First-principles data

adsorbate-free AlN(10-10), etch step *AlCl + Cl2(g) → *AlCl-Cl + Cl (on 1 Al), where Cl is shared with Al (Cl2 splitting its Cl-Cl bond; once the site has reacted with 1 Cl2), periodic slab with a lateral area of 0.93 nm² | HSE06-D3(BJ)//r2SCAN+rVV10 (remark: its electronic state is in doubt; the saddle covers only a later part of the step) | calculated thin-slab bandgap (transition state, surface states included) 1.26 eV
germanium vacancy close to the Ge(001)/GeO2 interface, d = 0.1 Å from interface 2 into a-GeO2, first shell 1 Ge / 3 O | r2SCAN meta-GGA (remark: one site in one model; a metastable level in HSE06; the defect moves or rebonds away from this site; the same calculation in HSE06 missed its lab check) | trap energy ET − EV for the -1/-2 transition, referenced to the Ge valence band 0.24 eV